First-principles data

| crystal | space group | system | theory | result |
|---|---|---|---|---|
| TaWMo2N4 | P-3m1, no. 164 | at 12 GPa | PBEsol+DMFT | largest lasting moment of a d shell in the paramagnet 0.073 μB; largest instantaneous moment of a d shell 1.670 μB; mass enhancement of the quasiparticles 1.047 |
| V2Sn3S7Se3 | P3m1, no. 156 | - | PBEsol+DMFT | largest lasting moment of a d shell in the paramagnet 1.158 μB; largest instantaneous moment of a d shell 2.028 μB; mass enhancement of the quasiparticles 2.059 |
| LuAlNb2O8 | Cm, no. 8 | - | PBEsol+DMFT | largest lasting moment of a d shell in the paramagnet 0.000 μB; largest instantaneous moment of a d shell 1.373 μB |
| AuVS2 | R-3m, no. 166 | - | PBEsol+DMFT | largest lasting moment of a d shell in the paramagnet 0.331 μB; largest instantaneous moment of a d shell 1.868 μB; mass enhancement of the quasiparticles 1.310 |
| MoRh2Zn | I4/mmm, no. 139 | - | PBEsol+DMFT | largest lasting moment of a d shell in the paramagnet 0.275 μB; largest instantaneous moment of a d shell 1.795 μB; mass enhancement of the quasiparticles 1.226 |
| Rh2CuAl3 | P4/mmm, no. 123 | - | PBEsol+DMFT | largest lasting moment of a d shell in the paramagnet 0.000 μB; largest instantaneous moment of a d shell 1.106 μB; mass enhancement of the quasiparticles 1.053 |
| R-phase BiFeO3 | - | +2% biaxial strain in the (10-10) plane | PBEsol+DMFT | largest lasting moment of a d shell in the paramagnet 4.693 μB; largest instantaneous moment of a d shell 4.721 μB |
| ZrTaMo2 | Fm-3m, no. 225 | - | PBEsol+DMFT | largest lasting moment of a d shell in the paramagnet 0.161 μB; largest instantaneous moment of a d shell 1.765 μB; mass enhancement of the quasiparticles 1.095 |